Calculations on Na₈Li₂H(CH₃)(CN₂)₄ in P-1, triclinic with r²SCAN+rVV10 yield a shear modulus of 20 GPa and a modulus of elasticity of 51 GPa.
Calculations on BaPdO2 in Cmcm with r2SCAN yield a V/N of 19.0 Å³ per atom.
Calculations on Be₃Ge₂SiAs₆ in I-42d, tetragonal with HSE06 yield a theoretical band gap of 1.37 eV.
With r²SCAN+rVV10, we obtain for Sc₃Ge₆SbTe₁₂ in P-1, triclinic a V/N of 28.9 Å³ per atom.